First-principles data

bare Cu(100) surface, ordered monolayer of the phosphonic acid C11H23O3P (R-PO(OH)2 → RPO3H* + ½ H2, R = undec-10-enyl), molecules packed at 4.51 per nm², 2 to a cell by rev-vdW-DF2 (remark: this kind of calculation missed its lab check; such tilts were far too large) => average chain tilt angle with respect to the surface normal 37.5 °